DFT results

SnNiCa (space group P4/nmm, #129)
functional: HSE06
D(E) averaged from about 0.2 eV below to about 0.2 eV above E_F: 0.536 states/eV per atom

Ga3Al2AsSb4 (space group R3m)
functional: LDA
D(E) averaged from about 0.2 eV below to about 0.2 eV above E_F: 0.040 states/eV per atom